Calculated properties

Crystal & System & Method & Bond angle S-O-Si [degrees] \\
\hline
α-quartz silica & sulfur replacing oxygen complexed with a native oxygen interstitial ($\mathrm{S_{O}}$–$\mathrm{O_{i}}$), charge +1, C1 symmetry, atom: the defect's O, with 1 S and 1 Si as neighbours & r²SCAN & 118 \\